Calculated properties

- Ti3RuZn2 in P4/mmm: AM05 density of states within about 0.4 eV of the Fermi level 0.620 states/eV per atom
- ordered Cd₀.₆Hg₀.₄S in R3m: r²SCAN volume 25.6 Å³ per atom
- C₂La₅SiSnY in Immm: r²SCAN (remark: doubtful: the cell and its end members may not have kept one structure) energy of mixing from Y6SnSiC2 and La6SnSiC2 in the Fm-3m structure 16.23 meV/atom
- AsCaN₄P in Cc: SCAN (remark: doubtful: it includes the strain energy of another functional's geometry) formation energy -0.60 eV per atom
- HfO₈SrV₂ in C2/m: rSCAN (remark: doubtful: it includes the strain energy of another functional's geometry) formation energy -3.14 eV per atom
- ordered Hf₀.₅Ti₀.₅Fe₂ in F4̄3m: AM05 (remark: doubtful) formation energy -0.35 eV per atom
- AgLa₂Ru in P2₁/m: r²SCAN density 7.616 g/cm³, mean distance to the nearest neighbour 2.847 Å, lattice constant a 6.277 Å, lattice constant b 4.327 Å, lattice constant c 8.389 Å, β of the conventional cell 111.3 °
- Ga₄Ir₃Pt in P4/mmm: HISS+SOC density of states within about 0.2 eV of the Fermi level 0.157 states/eV per atom